First-principles data

With r2SCAN, we obtain for LiBC5 (Amm2) a DOS within ~0.4 eV of E_F of 0.022 states/eV per atom.
With PBEsol+U, we obtain for Ag6Cr2O8BrCl (P4mm) a cell volume per atom of 15.8 Å^3/atom.
With LDA, we obtain for a (001)-oriented BiIn surface (P4/nmm) (film thickness 5.0 Å) a work function Φ of 4.79 eV.
With PET-OMAD-S (machine-learned potential), we obtain for a (001)-oriented Ta2TiN3 surface (I4/mmm) (film thickness 6.5 Å) a surface formation energy of 1.01 J m-2.
With PBE, we obtain for a (10-10)-oriented Cu4SrAs2 surface (R-3m) (film thickness 6.1 Å) a work function Φ of 3.74 eV.
With r2SCAN+rVV10, we obtain for the neutral point defect V_W (next to 1 Se, 5 Te and 2 W) in Mo2W2SeTe7 (Pm) (calculated in a cell of 24 atoms) a DOS within ~0.4 eV of E_F of 0.391 states/eV per atom.
Calculations on a neutral Nb-on-Sb antisite in Nb3Sb (P42/mmc) (under -2.4% of biaxial strain in the (001) plane, 32-atom cell) with LDA yield a DOS within ~0.4 eV of E_F of 0.645 states/eV per atom.
Calculations on a neutral P vacancy in MnP2O6 (P-31m) (27-atom cell) with PBEsol yield a calculated widest DOS gap near the Fermi level E_F of 0.495 eV and a calculated energy of the lowest unoccupied state relative to the highest occupied state of 0.000 eV.
With PBE, we obtain for a (101) thin film of TiSb2 (t ≈ 11 Å, outermost Sb atoms replaced with Al) a DOS within ~0.2 eV of E_F of 0.560 states/eV per atom.
Calculations on K4Cs (C2/m) with WC yield a density of states at the Fermi level of 0.766 states/eV per atom.
Calculations on Ga substituting for Ge (site 4 of 4) in Ge4SiC (P3m1) (1 in 16) with PBE yield a DOS within ~0.4 eV of E_F of 0.144 states/eV per atom.
With PBEsol, we obtain for NiZrGeSi (Pm) a formation energy per atom of -0.46 eV/atom.